When Ga4BP5 (R3m) is calculated with MS1, the average electron effective mass is 0.27 m0.
When SrThF6 (Fm-3m) is calculated with PBEsol, the average electron effective mass is 0.66 m0.
We ran PBEsol on Mg2In3AlO8 (R-3m) and found that its average electron effective mass is 0.27 m0.
When Tl2ICl (Amm2) is calculated with LDA (VWN), the average electron effective mass is 0.42 m0.
When BaSn2S3 (C2/c) is calculated with r2SCAN, the average electron effective mass is 0.68 m0.
We ran PBEsol on HfPb2GeO8 (Imm2) (remark: doubtful: the gap is so narrow that the bands may be inverted) and found that its average electron effective mass is 0.16 m0.
We ran LDA on Al3P2As (C222) and found that its average electron effective mass is 0.30 m0.
We ran r2SCAN on Zn3SiGe2P6 (C2) and found that its average electron effective mass is 0.19 m0.